Simulation summary

(001) PtGe$_{2}$ surface in Pnnm, No. 58 / RPBE / E$_{surf}$ 0.8 J m-2
HfS3 in P21/m / the RPA on parting layers (on PBEsol's orbitals, with r2SCAN+rVV10's spacing and relaxation) / exfoliation energy per unit area at the RPA level 18.0 meV Å⁻²